DFT results

* PtHfSr (P4/nmm): HSE12s density of states N(E) averaged over approximately E_F ± 0.2 eV 0.787 states/eV per atom
* BiZnCu (Cmcm): optB88-vdW density of states N(E) averaged over approximately E_F ± 0.2 eV 0.283 states/eV per atom
* BaLa2Fe (R3m): BLYP density of states N(E) averaged over approximately E_F ± 0.2 eV 0.946 states/eV per atom, average Fermi velocity 2.327 10⁵ m/s
* In4AgNi (P4/mmm): BLYP density of states N(E) averaged over approximately E_F ± 0.2 eV 0.434 states/eV per atom, isotropic shear modulus μ (Hill approximation) 17.08 GPa, Young's modulus E in the Hill approximation 44.91 GPa, C11 64.35 GPa, C12 31.38 GPa, C13 27.61 GPa
* WNb3 (Pm-3n): HSE06 density of states N(E) averaged over approximately E_F ± 0.2 eV 1.042 states/eV per atom
* TiPt2Cu (I4/mmm): HSE06 density of states N(E) averaged over approximately E_F ± 0.2 eV 0.353 states/eV per atom, average Fermi velocity 6.066 10⁵ m/s
* AlCuAgSc (F-43m): LAK density of states N(E) averaged over approximately E_F ± 0.2 eV 0.366 states/eV per atom, average Fermi velocity 5.964 10⁵ m/s
* W2IrPt (Pmmm): PBEsol density of states N(E) averaged over approximately E_F ± 0.2 eV 0.564 states/eV per atom, average Fermi velocity 4.797 10⁵ m/s, isotropic shear modulus μ (Hill approximation) 192.4 GPa, Young's modulus E in the Hill approximation 486.1 GPa, unscreened plasma energy averaged over polarisation directions 5.826 eV, orientation-averaged ρλ product 9.537 10⁻¹⁶ Ω m²